{"compound": "Ga3Te2Se", "space_group": "Cm", "system": "sheet, 2 layers", "method": "LDA", "valence band maximum below the vacuum level [eV]": 5.11}